Computed values

With RPBE, we obtain for interstitial F at the IrAl(110)/O-terminated α-quartz SiO2(0001) interface (one solute atom per 1.27 nm², matched at 10:6 surface cells, rotated by 0°, SiO2 strained by 1.4% and -0.6%) (remark: not checked against measurements; an idealized interface, with no sites tried inside the SiO2; the partner has distorted) an interstitial segregation energy from bulk IrAl at the lowest-energy segregation site (negative if exothermic) of -5.24 eV.